Computed values

[PBEsol on HSE06 geometries] 4H-silicon carbide, substitutional O on the C site, 4H polytype, charge +1, spin 1/2, on the hexagonal site of C, about Cs symmetry, nucleus: O with 3 Si at 1.83 to 1.85 Å, part of the defect, 2.6 Å from the atom with the most spin: isotropic ¹⁷O hyperfine coupling a = -199 MHz, axial ¹⁷O hyperfine coupling b (A∥ = a + 2b) = -6.85 MHz, quadrupole coupling eQVzz/h of ¹⁷O = 5.39 MHz, net spin on the atom (in its Voronoi cell) = 0.098 electrons
[LC-ωPBE-D3(BJ)/SMD//B3LYP-D4] aqueous SiF3-GeH3 + HF reaction (Si–Ge cleavage, SiGe cluster model), 3 further explicit waters, etchant at 1 mol/L, associative path (remark: this method missed its lab check): Gibbs energy of the reactant complex relative to the separated reactants (25 °C) = 34.9 kJ/mol, Gibbs energy of the first transition state relative to the separated reactants (Si-F forms and 2 H transfers, 25 °C) = 38.0 kJ/mol, Gibbs energy of the first intermediate relative to the separated reactants (adduct, 25 °C) = 8.5 kJ/mol, Gibbs energy of the second transition state relative to the separated reactants (Si-Ge breaks, 25 °C) = 108.8 kJ/mol, Gibbs energy of the second intermediate relative to the separated reactants (with the bond broken and a new group on the center, 25 °C) = 90.6 kJ/mol, Gibbs energy of the third transition state relative to the separated reactants (Si-O forms and 2 H transfers, 25 °C) = 98.0 kJ/mol
[ωB97M-V//ωB97X-D3(BJ)] the gas-phase ion-pair formation e⁻ + Hf(MeCp)Me(OMe) → Hf(MeCp)Me⁺ + OCH3⁻ + e⁻ (remark: not checked against measurements): thermochemical threshold energy at 0 K = 9.66 eV
[rev-vdW-DF2] the reaction TiI4* + Si* → TiI3* + SiI* on Si-terminated C49-TiSi2(021) (axes a < c < b) (remark: the surface itself rearranges): Ti-I distance in the transition state (breaking bond) = 3.54 Å, I-Si distance in the transition state (forming bond) = 2.56 Å, magnitude of the transition state's imaginary frequency (rigid slab) = 34 cm-1, net Bader charge on the adsorbate in the transition state = -0.26 e, zero-point correction to the forward barrier = 0.00 eV
[rev-vdW-DF2] (101)-oriented alpha-cristobalite SiO2 with 4.9 Q3 Si-OH surface sites per nm², band of the bend of OH bonded to Si (mixed with the motion of the slab's own bonds; Si-O stretch of OH bonded to Si; 2 modes per cell) at the reacting site before the step O-H* + InMe3 → O-InMe2* + CH4, 1.6 nm² cell (remark: not checked against measurements): infrared intensity (per cell, field normal to the surface) = 11 km/mol
[transition-state theory on optB88-vdW//r2SCAN+rVV10] bare W(110), MoO2Cl2 adsorbed on a full inhibitor layer of butylphosphonic acid (bound by BuPO3H2 → PC4H10O3* + ½ H2; 5.4 per nm²), 1.48 nm² cell, gas at 10 Pa (remark: not checked against measurements; the adsorbed precursor is ionized, so this holds only at about one per cell; with estimated vibrations): log10 of the equilibrium fractional coverage by the intact molecule, ignoring reactions (400 °C) = -4.9
[PW6B95-D3(BJ)//ωB97X-D3(BJ)] the gas-phase ligand exchange Ni(CH2CHCH2)Cp + Si2H6 → NiHCp + CH2CHCH2SiH2SiH3 (remark: not checked against measurements; the saddle lies below the separated products; part of the path wasn't followed, so the barrier may be higher): activation enthalpy at 298 K (from separated reactants, singlet path) = 94.7 kJ/mol
[scalar-relativistic Hartree-Fock] pair of neutral Mn and Co atoms in vacuum, lowest electronic state found, spin-unrestricted (remark: unlike r2SCAN's): net number of unpaired spins (0.35 Å apart) = 0.00, net number of unpaired spins (1.3 Å apart) = 4, net number of unpaired spins (1.8 Å apart) = 4, net number of unpaired spins (2 Å apart) = 8
[harmonic transition-state theory on r2SCAN+rVV10//rev-vdW-DF2] splitting of chemisorbed SiH2CH3 into adsorbed SiHCH3 and a hydrogen adatom on Si-terminated TaSi2(10-12) (remark: the same calculation in rev-vdW-DF2 missed its lab check on barriers; the surface itself rearranges; further bonds break past the saddle): log10 of the backward rate constant in s⁻¹ (300 °C, per site at unit coverages) = 9.5
[GGA-PBEsol] AlN3Ti4 (P6_3/mmc, hexagonal), r2SCAN structure: mean Fermi velocity = 3.02 ×10⁵ m/s
[r2SCAN+rVV10] H-covered Si(001)-2×1, with its top three layers of Ge, reaction H* + H* → H2(g) (recombinative desorption; both atoms leave one Ge atom) with both atoms from the first of two neighbouring top atoms that aren't dimerised (GeH-H and GeH-H), 2.36 nm² cell: zero-point correction to the activation barrier = -0.12 eV, zero-point correction to the reaction energy (to the separated products) = -0.13 eV
[RPBE on r2SCAN geometries] ruthenium metal (P6_3/mmc, hexagonal), Mn_Ru at the (10-12) CTB (remark: not checked against measurements; this method finds another magnetic state): segregation energy (on the tighter site in the fault plane, negative if bound) = -0.391 eV